Simulation summary

| formula | symmetry | case | theory | remark | result |
|---|---|---|---|---|---|
| TiRu3Al2 | P4/mmm | neutral Al-on-Ru antisite (next to 8 Al), 24-atom cell | rMS-RPBEl | - | DOS near E_F (about ±0.4 eV) 0.416 states/eV per atom |
| Ba₂CuSi₃ | Fmmm | - | LDA | - | DOS near E_F (about ±0.4 eV) 0.411 states/eV per atom |
| Sr2HfAlO6 | Fm-3m | Ca substituting for Sr, 1 in 8 | r²SCAN+D3(BJ) | - | DOS near E_F (about ±0.4 eV) 0.493 states/eV per atom |
| CsCu₄S₃ | P4/mmm | - | HLE17 | - | DOS near E_F (about ±0.4 eV) 0.527 states/eV per atom |
| Pd₂Cu | I4/mmm | Ag_Cu, 1/9 substitution | PBEsol | doubtful | DOS near E_F (about ±0.4 eV) 1.146 states/eV per atom |
| Y₂NiGe₆ | Pm | - | LDA | - | DOS near E_F (about ±0.4 eV) 0.288 states/eV per atom |
| D019 Mg3Y | P63/mmc | - | v2-sregTM | - | DOS near E_F (about ±0.4 eV) 0.756 states/eV per atom |
| Cs₂NbBr₂I₄ | I4/mmm | neutral Vac_Cs, 36 atoms/cell | HSE03 | - | DOS near E_F (about ±0.4 eV) 0.435 states/eV per atom |
| ordered RhNiAs₀.₅P₀.₅ | P4mm | Co_As, 1/4 substitution | PBEsol | - | DOS near E_F (about ±0.4 eV) 0.571 states/eV per atom; spin polarization ratio near the Fermi energy -31.02 %; total magnetic moment per cell 4.161 μB; maximum local spin moment 2.180 μB |
| TiNbGe | P4/nmm | Sc_Ti, 1/8 substitution | HSE12 | - | DOS near E_F (about ±0.4 eV) 0.464 states/eV per atom |
| Ca₃Cu₈Ga₃ | P-1 | - | r²SCAN+SOC | - | DOS near E_F (about ±0.4 eV) 0.397 states/eV per atom |
| BaCuSn | P6₃/mmc | neutral Vac_Sn, 24 atoms/cell | r²SCAN+SOC | - | DOS near E_F (about ±0.4 eV) 0.590 states/eV per atom |
| corundum-type titanium(III) oxide | R-3c | In_Ti, 1/16 substitution | GFN1-xTB (tight binding) | - | DOS near E_F (about ±0.4 eV) 1.349 states/eV per atom |
| HfSbS₄ | - | P_S (next to 2 Hf and 1 Sb) in a sheet, 1/24 substitution | r2SCAN | - | DOS near E_F (about ±0.4 eV) 0.235 states/eV per atom |
| Fe₅Al₃ | Cmmm | - | HISS | - | DOS near E_F (about ±0.4 eV) 0.239 states/eV per atom; spin polarization ratio near the Fermi energy -3.84 %; maximum local spin moment 3.039 μB |
| Rh2NiZn4 | I4/mmm | Al substituting for Zn, 1 in 16 | HSE06 | - | DOS near E_F (about ±0.4 eV) 0.151 states/eV per atom |